Simulation summary

| Crystal | Case | Functional | Remark | Arrhenius activation energy of molecular desorption (250 °C) [eV] | Log10 of the rate constant of molecular desorption in s⁻¹ (150 °C) | Log10 of the rate constant of molecular desorption in s⁻¹ (250 °C) | Log10 of the rate constant of molecular desorption in s⁻¹ (350 °C) |
|---|---|---|---|---|---|---|---|
| amorphous SiO2 with 4.1 OH per 100 Å² of surface | (cyclopentadienyl)trimethoxohafnium adsorbed on a full inhibitor layer of acetic acid (bound by AcOH + OH* → C2H3O2* + H2O; 3.4 per nm²), less one molecule per cell,, A = 1.45 nm² per cell | transition-state theory on optB88-vdW//r2SCAN+rVV10 | not checked against measurements; one patch of a glass that a learned potential made; the slab has a lower form; with estimated vibrations | 1.23 | 7.2 | 10.0 | 11.9 |